Computed values

formula, system, theory, remark, transition level above valence band of orthorhombic HfO2 (+4/+3) [eV]
an O vacancy with added N near the interface of orthorhombic HfO2(100) on amorphous SiO2, 0.7 Å into the orthorhombic HfO2 from interface 1, HISS, one site in one model; a metastable level in HSE06; the defect moves or rebonds away from this site; includes a wider rearrangement of the stack; a nearby site is lower; a lower state of another sort isn't counted; the same calculation in HSE06 missed its lab check, 2.01